First-principles data

Formula & Symmetry & Case & Method & Remark & Result \\
\hline
rhombohedral Cr4LaSe8 & No. 166 & at a temperature of 600 K & r2SCAN meta-GGA & - & 50% thermal conductivity accumulation frequency at 100 nm grain size 44 cm⁻¹; 90% thermal conductivity accumulation frequency at 100 nm grain size 99 cm⁻¹ \\
tetragonal CdMg6O8Zn & No. 123 & n-type carriers & r²SCAN+SOC & - & maximum power factor divided by relaxation time at 300 K 2.3 ×10¹⁰ W/(m K² s); maximum power factor divided by relaxation time at 600 K 6.3 ×10¹⁰ W/(m K² s); maximum power factor divided by relaxation time at 900 K 11 ×10¹⁰ W/(m K² s) \\
rhombohedral GaO6RhZn3 & No. 160 & - & HSE06 hybrid DFT & - & electronic dielectric constant 4.35; n 2.08; double refraction 0.172; sub-gap reflectivity R 0.124; electronic polarizability volume 15.5 Å³ per formula unit \\
orthorhombic barium monogermanide & No. 63 & - & r²SCAN+SOC & The undoped crystal's own electrons and holes change the coefficient by 10 μV/K or more up to 10²⁰ per cm³ at 300 K, up to 10²¹ at 600 K and up to 10²¹ at 900 K, and the second set's often at heavier doping and lower temperature too. Those values, of which some even have their sign reversed, hang on the overlap, and on giving electrons and holes the same relaxation time. r2SCAN can close a real gap. HSE06 gives these bands no gap & Seebeck coefficient α at 300 K without doping -9 μV K⁻¹; Seebeck coefficient α at 600 K without doping -13 μV K⁻¹; Seebeck coefficient α at 900 K without doping -19 μV K⁻¹ \\
tetragonal LaOF & P4/nmm & - & r2SCAN meta-GGA & - & pressure coefficient dω/dp of the highest optical phonon 4.1 cm-1/GPa; mode Grüneisen parameter γ of the highest optical phonon 0.95; lowest mode gamma of vibrations at 50 cm-1 or higher 0.95; elastic bulk modulus 114 GPa \\
orthorhombic lanthanum titanium oxynitride & No. 24 & n-type carriers & r²SCAN+SOC & - & S (300 K, doping 1e+18 cm⁻³) -587 μV K⁻¹; S (300 K, doping 1e+19 cm⁻³) -391 μV K⁻¹; S (300 K, doping 1e+20 cm⁻³) -216 μV K⁻¹; S (300 K, doping 1e+21 cm⁻³) -93 μV K⁻¹ \\
Cu2MnSiTe4 & I-42m & - & r²SCAN+rVV10 and PBEsol+U & - & electronic dielectric constant 11.7; phonon contribution to the static permittivity 1.25; n 3.42; double refraction 0.185; sub-gap reflectivity R 0.300; electronic polarizability volume 40.0 Å³ per formula unit \\
rhombohedral AlCr2MnSe6 & No. 146 & at a temperature of 600 K & r2SCAN meta-GGA & metallic, and in good metals electrons carry most of the heat; the lattice part leaves out scattering by electrons, so may be too high & phonon thermal conductivity in the a direction inside one 100 nm grain 1.7 W/(m·K); b-axis κ_ph within one 100 nm crystallite 1.7 W/(m·K); lattice thermal conductivity κ_L of an individual 100 nm crystallite along the c axis 2.1 W/(m·K) \\